First-principles data

With SCAN+rVV10, we obtain for SbInF₆ (R-3) a heat of formation of -2.56 eV per atom.
With DFT-HSE06, we obtain for Cd₅HgTe₆ (P31m) an atomic volume of 35.4 A^3/atom.